{"compound": "amorphous SiO2 with 4.1 OH per nm²", "system": "reaction [C6H4N3]* + MoO2Cl2 → Cl* + [C6H4N3]MoO2Cl at a full inhibitor layer of benzotriazole (bound by benzotriazole + OH* → C6H4N3* + H2O; 2.1 per nm²), less one molecule per cell,, 1.45 nm² cell, gas at 10 Pa", "method": "transition-state theory on optB88-vdW//r2SCAN+rVV10", "remark": "not checked against measurements; an unconfirmed saddle; one patch of a glass that a learned potential made; the reference layer relaxed to a lower form; the separated products may be too high; the slab has a lower form; with estimated vibrations", "log10 of the net rate per site in s⁻¹, ignoring competing reactions (250 °C)": -6.8, "log10 of the net rate per site in s⁻¹, ignoring competing reactions (400 °C)": -5.4, "log10 of the net rate per site in s⁻¹, ignoring competing reactions (550 °C)": -4.4}